Simulation summary

α-cristobalite SiO2(101) with 4.9 Si-CH3 per nm², recoil ejection of H from the surface, kick along the outward normal to the H atom, which has 1 H-C bond to the surface and is outermost, 1.63 nm² cell at 0 K by r2SCAN (remark: not checked against measurements) -> rigid dissociation energy for loss of neutral H (no atoms relaxed) 4.83 eV
H_i in a-InGaZnO4 (quench rate 270 K/ps), charge -1, with H bonded to Ga at 1.72 Å, In at 1.97 Å, and 2.45 Å from the nearest O by r2SCAN (remark: a learned potential made the glass; this method's wavenumbers just missed their lab check) -> maximum harmonic vibrational wavenumber of H 1574 cm^-1, Bader charge of the hydrogen atom -0.49 e
uncovered (111) face of iridium, surface Ir atom (bonded to 9 Ir, and to O of the adsorbate; 0.1 Å above the adsorbate-free surface's top heavy atom) beside intact adsorbed EtCOOH, coverage 0.98 per nm² by r²SCAN on r²SCAN+rVV10 geometries -> ground-state Bader charge of Ir 0.15 e, Bader atomic charge q(Ir) in the core-hole final state, hole charge counted -0.01 e
adlayer of Cp on Si-terminated C49-TiSi2(021) (axes a < c < b), 1.36 nm² cell by rev-vdW-DF2 (remark: the surface itself rearranges) -> work function Φ at 3.7 nm⁻² 4.09 eV, mean net charge per adsorbate from Bader analysis, coverage 3.7 per nm² -0.81 e
non-crystalline In–Ga–Zn oxide with [In]:[Ga]:[Zn] = 4:2:3, O atom (bonded to 1 In and 3 Zn; 3.94 Å from the defect) at an O vacancy (charge +2; the missing O was bonded to 1 In, 1 Ga and 1 Zn; nearest metals Zn at 2.1 Å, Ga at 2.4 Å, In at 2.5 Å, In at 3.0 Å and Zn at 3.0 Å) by LAK on r²SCAN geometries (remark: such values missed their lab check; a learned potential made the glass) -> oxygen-17 quadrupolar coupling C_Q -2.70 MHz
(NH2 + H)/Si(100)-(2×1) (one pair per dimer, all NH2 on one side of the row), Hf atom (in C9H24HfN3; bonded to 3 N, and to 2 N of the surface) of the adsorbed product of the step N-H* + Hf(NEtMe)4 → N-Hf(NEtMe)3* + HNEtMe, coverage 0.85 per nm² by r²SCAN on r²SCAN+rVV10 geometries (remark: the product may have lower forms) -> ground-state Bader charge of Hf 2.39 e
an α-In2Se3-type monolayer of Ga2S3, at +4% biaxial strain, relaxed from a polar start, fourfold metal below and sixfold above by LDA (remark: not checked against measurements) -> in-plane lattice parameter a 3.697 angstrom, out-of-plane distance Δz between the two surface atomic planes 5.73 angstrom, height of the middle anion above the metals' mean 0.354 Å, P_2D (out of plane, positive upward) -12.48 pC/m, electrostatic potential jump across the slab, top minus bottom vacuum -1.410 V, mean in-plane 2D stress (positive if tensile) 5.22 N/m
CH2CO* fragmentation step giving CH2* + CO* on an Ru(10-15) slab by r²SCAN+rVV10//rev-vdW-DF2 (remark: not checked against measurements) -> ΔE of reaction with adsorbates at infinite separation -0.61 eV
the aqueous cleavage of the Si-O bond of Si(OSiH3)2(OH)-OSiH3 (a cluster model of SiO2) by HF2⁻ with NH4⁺, 3 further explicit waters, etchant at 1 mol/L, its parts already together, associative path by LC-ωPBE-D3(BJ)/SMD//B3LYP-D4 (remark: this method missed its lab check) -> relative Gibbs energy of the pre-reactive complex (25 °C, separated reactants as zero) 20.7 kJ/mol, Gibbs energy of activation Δ‡G for TS1 measured from the isolated reactants (formation of the Si-F bond, 25 °C) 61.0 kJ/mol, relative Gibbs energy of intermediate 1 (adduct, 25 °C, separated reactants = 0) 41.1 kJ/mol, free energy of the hydrogen-transfer transition state TS2 with respect to the isolated reactants at 25 °C 45.6 kJ/mol, ΔG of the second intermediate vs. separated reactants (adduct, 25 °C) 42.3 kJ/mol, free energy at 25 °C of the third activated complex (cleavage of the Si-O bond) with the separated reactants taken as zero 54.0 kJ/mol
w-Al0.75Sc0.25N with Be at 6.25% of the metal sites and charge-balancing vacancies at 2.08% of the N sites, stress-free, one quasi-random Al33Sc12Be3N47 cell by r²SCAN+rVV10 -> mean in-plane Born effective charge of Al (plane normal to c) 2.57 e, mean Born dynamical charge of Al along [0001] or [001] (c axis) 2.72 e, mean in-plane Born effective charge of Sc (plane normal to c) 2.98 e, mean Born dynamical charge of Sc along [0001] or [001] (c axis) 3.19 e, mean in-plane Born effective charge of Be (plane normal to c) 1.87 e, mean Born dynamical charge of Be along [0001] or [001] (c axis) 1.67 e
single Ir_ad on clean Al2O3(0001) (α phase) by transition-state theory on rev-vdW-DF2 with r²SCAN+rVV10's prefactor (remark: the same calculation in r2SCAN+rVV10 missed its lab check on barriers; assumes that the spin changes freely along the path) -> single-path hopping rate in the most favourable direction at 25 °C 130 s⁻¹, single-path hopping rate in the most favourable direction at 100 °C 17000 s⁻¹, single-path hopping rate in the most favourable direction at 250 °C 4.6e+06 s⁻¹, single-path hopping rate in the most favourable direction at 400 °C 1e+08 s⁻¹
polar orthorhombic hafnium oxide (space group Pca21, orthorhombic), oxygen divacancy (V_O–V_O), in its lowest form at each charge by r2SCAN (remark: the supercell may bias an open shell's anisotropy; not checked against measurements) -> slope of defect formation energy vs. (001) biaxial tensile strain, charge state +1, Fermi level at VBM 32 meV/%, ∂E_form/∂ε for [100] uniaxial loading with free lateral relaxation, tensile strain positive, charge +1, Fermi energy at the VBM 11 meV/%